PbLa2S4 (space group I-42d, tetragonal)
functional: r2SCAN+rVV10
net moment: 0.00 μB/atom

Sr12Al14O33 (space group I-4, tetragonal), (100) facet
functional: r2SCAN+rVV10
ionization energy: 4.91 eV

CoRuF6 (space group R-3, rhombohedral)
functional: r2SCAN with the gap of HSE06, with independent particles
film's extinction coefficient k at 193 nm: 0.82
film's refractive index n at 193 nm: 1.75

HfTiInN (space group P-3m1, trigonal)
functional: r2SCAN, with independent particles
film's extinction coefficient k at 193 nm: 2.00
film's refractive index n at 193 nm: 1.46

rutile-type SiO2, (210) facet
functional: r²SCAN
surface energy: 1.68 J/m2
measured: SiO2 (phase not stated): mean surface energy = 0.307 J/m² (silica)

PdSbTe (space group P213)
functional: r2SCAN+rVV10
spin polarisation of the current, negative for the minority spin: 0.00 %
root-mean-square Fermi velocity: 5.58 10⁵ m/s
lowest plasma frequency of any direction: 3.76 eV
resistivity times mean free path: 20.2 10⁻¹⁶ Ω m²
resistivity times mean free path, along the best axis: 20.2 10⁻¹⁶ Ω m²
resistivity times mean free path, along the worst axis: 20.2 10⁻¹⁶ Ω m²

Mn3Co4Ga (space group I4/mmm)
functional: GGA-PBEsol
mean spin polarisation of a current that phonons alone scatter: 100 %
largest spin polarisation along any direction of a current that phonons alone scatter: 100 %
size of the mean spin polarisation of a current that phonons alone scatter: 100 %
phonon-limited resistivity at 300 K along the best direction: 36.40 μΩ cm

Ba2Lu2O5 (space group Ima2)
functional: DD-r2SCANH with spin-orbit coupling
calculated band gap: 4.79 eV

Sc3Rh2Ge3 (space group Cmcm, orthorhombic)
functional: r²SCAN
volume: 17.5 Å³/atom

Sr2Y2O5 (space group Pbam, orthorhombic)
functional: a fit to the RPA's screening (on r2SCAN's bands)
inverse range of the screening: 1.36 Å⁻¹

BaPdS2 (space group Cmcm, orthorhombic)
functional: r2SCAN+rVV10
net moment: 0.00 μB/atom

ErPdSb (space group F-43m, cubic), carriers: holes, per-atom: 0.05
functional: GGA-PBEsol
superconducting temperature with 0.05 holes per atom: 0.0 K
superconducting temperature by anisotropic theory with 0.05 holes per atom: 0.0 K
electron-phonon coupling λ with 0.05 holes per atom: 0.11
logarithmic mean energy of the phonons that couple with 0.05 holes per atom: 14.0 meV

Fe6RhSi (space group P4/mmm)
functional: r²SCAN
largest atomic moment: 2.81 μB
magnetisation: 2.05 T
size of the spin polarisation at Fermi level: 49 %
lead of parallel spins over the best other order: 71 meV per magnetic atom

CaCdSeS (space group P3m1)
functional: derived from AMSET without the carriers' screening of phonons (r2SCAN's bands fitted to HSE06's, with spin-orbit coupling), and from the phonons' Boltzmann equation (r2SCAN+rVV10)
peak figure of merit with holes at 900 K for the lattice scaled from 300 K: 0.416

Zr3Sn7O20 (space group Cmmm, orthorhombic)
functional: r²SCAN
remark: without LO-TO splitting
top optical phonon: 764 cm-1

Li3ZnAl2 (space group I41/amd), (101) surface
functional: r²SCAN
surface energy: 0.89 J/m2